Crystal & System & Method & Calculated largest E$_{g}$ near the Fermi energy [eV] & Calculated energy separation between the highest filled and lowest empty states [eV] \\
\hline
alpha-sodium monouranate & calcium substituting for sodium, 1 in 8 & r2SCAN & 1.892 & 0.000 \\